DFT results

We ran PBE+D3(BJ) on a 2D sheet of As4S3Se3 [Cm, No. 8] (1-layer-thick film) and found that its mean distance to the closest neighbouring atom is 2.436 Å, its thickness d from the bottommost to the topmost atom is 5.693 Å, its unit cell dimension a is 3.656 Å and its unit-cell edge length b is 9.168 Å.
When a sheet of BiSbSTe2 [R3m] (3 layers) is calculated with PBE+D3(BJ), the mean distance to the closest neighbouring atom is 2.963 Å, the thickness d from the bottommost to the topmost atom is 26.41 Å and the average layer-to-layer distance is 9.735 Å.
We ran DFT-PBEsol on the (10-10) surface of wurtzite zinc telluride (7.4 Å thick) and found that its mean distance to the closest neighbouring atom is 2.565 Å, its film thickness t from the outermost nuclear positions is 5.457 Å and its shortest interatomic distance d_min is 2.525 Å.
We ran DFT-PBEsol on the (110) surface of gallium(III) phosphide (17.3 Å thick) and found that its mean distance to the closest neighbouring atom is 2.342 Å, its film thickness t from the outermost nuclear positions is 15.80 Å and its shortest interatomic distance d_min is 2.318 Å.
We ran DFT-PBEsol on a (001)-cut slab of Ag2In5 (~7 Å thick ({210} of the parent cubic lattice), outermost In replaced by Au) and found that its mean distance to the closest neighbouring atom is 2.726 Å, its thickness d from the bottommost to the topmost atom is 4.898 Å and its substituent–host NN distance in the slab is 2.682 Å.
We ran DFT-PBEsol on the (11-20) surface of rhombohedral germanium monotelluride (10.4 Å thick) and found that its mean distance to the closest neighbouring atom is 2.720 Å, its film thickness t from the outermost nuclear positions is 8.226 Å and its shortest interatomic distance d_min is 2.631 Å.
We ran DFT-PBE on the (11-20) surface of CoFe [P-6m2] (4.9 Å film) (remark: doubtful) and found that its mean distance to the closest neighbouring atom is 2.330 Å, its film thickness t from the outermost nuclear positions is 3.539 Å and its shortest interatomic distance d_min is 2.317 Å.
When a (111)-cut slab of gold (~9 Å thick, outermost Au replaced by Mo) is calculated with DFT-PBE, the mean distance to the closest neighbouring atom is 2.724 Å, the thickness d from the bottommost to the topmost atom is 6.504 Å and the substituent–host NN distance in the slab is 2.765 Å.
When the (010) surface of MgSiAs2 [Pna21] (12.6 Å film) is calculated with DFT-PBE, the mean distance to the closest neighbouring atom is 2.412 Å, the film thickness t from the outermost nuclear positions is 11.39 Å and the shortest interatomic distance d_min is 2.247 Å.
We ran DFT-PBE on the (11-20) surface of C2ScTa [R-3m, No. 166] (6.4 Å thick) and found that its mean distance to the closest neighbouring atom is 2.105 Å, its film thickness t from the outermost nuclear positions is 4.736 Å and its shortest interatomic distance d_min is 2.042 Å.
We ran DFT-PBEsol on the (100) surface of GeO4V [Cmmm, No. 65] (9.5 Å thick) and found that its mean distance to the closest neighbouring atom is 1.841 Å, its film thickness t from the outermost nuclear positions is 8.845 Å and its shortest interatomic distance d_min is 1.786 Å.
We ran DFT-PBEsol on the (110) surface of rock-salt CaTe [Fm-3m] (6.7 Å film) and found that its mean distance to the closest neighbouring atom is 3.097 Å, its film thickness t from the outermost nuclear positions is 4.561 Å and its shortest interatomic distance d_min is 3.041 Å.
When the (110) surface of zinc-blende GaSb [F-43m] (13.0 Å film) is calculated with DFT-PBEsol, the mean distance to the closest neighbouring atom is 2.638 Å, the film thickness t from the outermost nuclear positions is 11.37 Å and the shortest interatomic distance d_min is 2.623 Å.
We ran rev-vdW-DF2 on a 2D sheet of Fe2SSe [P4mm, No. 99] (2 monolayers) (remark: doubtful) and found that its mean distance to the closest neighbouring atom is 2.194 Å, its thickness d from the bottommost to the topmost atom is 7.856 Å and its average layer-to-layer distance is 5.242 Å.
When the (110) surface of rock-salt HfN [Fm-3m] (9.5 Å film) is calculated with DFT (LDA), the mean distance to the closest neighbouring atom is 2.167 Å, the film thickness t from the outermost nuclear positions is 7.743 Å and the shortest interatomic distance d_min is 2.125 Å.
When the (0001) surface of ScZn3 [P6_3/mmc, No. 194] (6.5 Å thick) is calculated with DFT-PBEsol, the mean distance to the closest neighbouring atom is 2.697 Å, the film thickness t from the outermost nuclear positions is 4.555 Å and the shortest interatomic distance d_min is 2.646 Å.
We ran DFT-PBEsol on the (110) surface of zinc-blende CuCl [F-43m] (13.1 Å film) and found that its mean distance to the closest neighbouring atom is 2.245 Å, its film thickness t from the outermost nuclear positions is 11.74 Å and its shortest interatomic distance d_min is 2.215 Å.
We ran DFT-PBEsol on the (110) surface of Al2NiRh [P4/mmm, No. 123] (4.1 Å thick) and found that its mean distance to the closest neighbouring atom is 2.471 Å, its film thickness t from the outermost nuclear positions is 2.193 Å and its shortest interatomic distance d_min is 2.449 Å.
We ran DFT (r2SCAN) on the (010) surface of CoIn2Na3O6 [C2/m, No. 12] (9.4 Å thick) and found that its mean distance to the closest neighbouring atom is 2.083 Å, its film thickness t from the outermost nuclear positions is 7.762 Å and its shortest interatomic distance d_min is 1.938 Å.
We ran DFT-PBE on the (110) surface of beta-LiAl [Fd-3m] (20.2 Å film) and found that its mean distance to the closest neighbouring atom is 2.733 Å, its film thickness t from the outermost nuclear positions is 18.37 Å and its shortest interatomic distance d_min is 2.665 Å.
We ran DFT-PBE on the (11-20) surface of CoCuNi [P3m1, No. 156] (5.0 Å thick) and found that its mean distance to the closest neighbouring atom is 2.399 Å, its film thickness t from the outermost nuclear positions is 3.735 Å and its shortest interatomic distance d_min is 2.358 Å.
When the (010) surface of HfO4W [Pmmm, No. 47] (10.3 Å thick) is calculated with DFT-PBEsol, the mean distance to the closest neighbouring atom is 1.966 Å, the film thickness t from the outermost nuclear positions is 9.637 Å and the shortest interatomic distance d_min is 1.859 Å.
When the (010) surface of Bi3SbSe2Te4 [Cm, No. 8] (8.6 Å thick) is calculated with DFT-PBEsol, the mean distance to the closest neighbouring atom is 2.801 Å, the film thickness t from the outermost nuclear positions is 6.743 Å and the shortest interatomic distance d_min is 2.690 Å.
We ran DFT-PBEsol on the (010) surface of GeMoSi5W2 [Cm, No. 8] (4.6 Å thick) and found that its mean distance to the closest neighbouring atom is 2.509 Å, its film thickness t from the outermost nuclear positions is 3.777 Å and its shortest interatomic distance d_min is 2.479 Å.